Simulation summary

| Compound | Symmetry | Case | Theory | E$_{surf}$ [J/m^2] |
|---|---|---|---|---|
| (100)-oriented CrB-type vanadium monoboride surface | Cmcm | 4.5 Å thick film | r2SCAN meta-GGA | 4.6 |